Simulation summary

r²SCAN+D3 predicts that Br (Cmce) has a ρ of 4.24 g/cm^3 and a decomposition energy (negative if stable) of 0 meV/atom. Experiment gives Br (Cmce) a density of 4.1 g/cm³ (orthorhombic).
DFT (PBE) predicts that CuSnTm (P6₃mc, No. 186) has a ρ of 9.20 g/cm^3, a decomposition energy (negative if stable) of -88 meV/atom and a density of states at the Fermi level of 0.14 per eV per atom.